{"formula": "corundum aluminium oxide", "case": "vacancy-mediated F diffusion on the O sublattice, 3+ charge state", "xc": "CCSD(T) embedded in RPA+", "remark": "The guest and the vacancy have formal charges of one sign, so they may repel, and be kept together only by the definition; this method missed its lab check", "migration barrier (in all three dimensions) [eV]": 1.56}
{"formula": "α-cupric pyrophosphate", "sg": "C2/c", "case": "O and P on each other's sites, charge: 0", "xc": "DFT (r2SCAN)", "remark": "ends as another defect, in which an exchanged atom lies far from the site that it was given", "energy to exchange two nearby atoms [eV]": 10.91}
{"formula": "EuRh2P2", "sg": "I4/mmm", "case": "(101) surface, ending in half a plane of Eu over Rh", "xc": "DFT (r2SCAN)", "surface energy [J/m²]": 1.23}
{"formula": "Hg2GeO4", "sg": "Fddd", "case": "Li replacing Hg (Li_Hg)", "xc": "r2SCAN+rVV10 with HSE06 band edges", "unpaired electrons (charge +1)": 0.00, "unpaired electrons (charge 0)": 1, "unpaired electrons (charge -1)": 0.00}